formula & space group & system & experimental value & method & result \\
\hline
LuCuBeS3 & Cmc21 & - & - & HSE & calculated smallest direct band-gap energy E$_g$,dir 2.56 eV \\
rhombohedral technetium trichloride & No. 167 & - & - & r²SCAN & max. atomic moment 1.42 Bohr magnetons; volume magnetization μ$_{0M}$ 0.00 T; abs(P(E$_F$)) 0.0 %; energy of the lowest non-ferromagnetic order relative to the ferromagnetic state -39 meV per magnetic atom \\
trigonal Tl$_2$Ca$_3$(CN$_2$)$_4$ & No. 164 & - & - & r2SCAN+rVV10 & cell volume per atom 16.1 Å3/atom \\
MnBeSi & P4/nmm & - & - & r2SCAN+rVV10 & magnetization M 0.00 μ_B/atom \\
Ba3Ga2Al2O9 & C2 & - & - & r²SCAN & E$_{form}$ -2.85 eV per atom \\
tetragonal CaBi$_2$O$_4$Br & No. 123 & - & - & r²SCAN & cell volume per atom 17.6 Å3/atom \\
tetragonal ordered Na$_{0.5}$Li$_{0.5}$AlTe$_2$ & No. 82 & - & - & HSEsol & calculated VBM–CBM gap 3.15 eV \\
tetragonal BaRuO$_2$N & No. 123 & - & - & r2SCAN+rVV10 & crystal density 7.40 g/cm3; atomisation energy per atom 5.31 eV per atom; total DOS at the Fermi energy 0.429 per eV per atom \\
tetragonal Gd$_2$AgAu$_2$ & No. 107 & - & - & r²SCAN & crystal density 12.10 g/cm3; formation energy with respect to competing phases 54 meV/atom; atomisation energy per atom 4.22 eV per atom; total DOS at the Fermi energy 0.50 per eV per atom \\
FeMoO3 & P-1 & - & - & r2SCAN+U & crystal density 5.85 g/cm3; formation energy with respect to competing phases 70 meV/atom \\
monoclinic nickel tungstate & No. 13 & - & - & r2SCAN+U & crystal density 7.91 g/cm3; formation energy with respect to competing phases -61 meV/atom \\
tetragonal LiErO$_2$ & No. 140 & - & - & r²SCAN & E$_{form}$ -2.77 eV per atom \\
Li4Ca3Si2N6 & C2/m & - & - & r²SCAN & crystal density 2.86 g/cm3; formation energy with respect to competing phases 8 meV/atom; atomisation energy per atom 4.53 eV per atom \\
Li2ZnSiS4 & I-4 & gap: HSE06, wavelength: 1030, thickness: 500 & - & r2SCAN+rVV10 with independent particles and HSE06's gap, at 1030 nm & sub-direct-gap refractive index n(1030 nm) 2.14; Δn at 1030 nm (for hν < direct E$_g$) 0.015 \\
monoclinic thorium tritelluride & No. 11 & - & density = 7.4 g/cm³ (monoclinic, pycnometric) & r2SCAN+rVV10 & crystal density 7.15 g/cm3; formation energy with respect to competing phases -24 meV/atom; atomisation energy per atom 4.61 eV per atom \\
GdNi2Be3 & P6/mmm & - & - & r²SCAN & E$_{form}$ -0.29 eV per atom \\